{"formula": "BCl2 adsorbed on the Co(0001) surface", "xc": "rev-vdW-DF2", "shortest bond from adsorbate Cl to surface Co [Å]": 2.48, "shortest bond from adsorbate B to surface Co [Å]": 1.97, "Cl-B bond length within the adsorbate [Å]": 1.86}